Computed values

Li2TaNbO6 in C2, No. 5 by SevenNet-0 (machine-learned potential) (remark: doubtful: the cell and its end members may not have kept one structure) → mixing enthalpy with respect to C2/m LiNbO3 and C2/m LiTaO3 1.079 meV per atom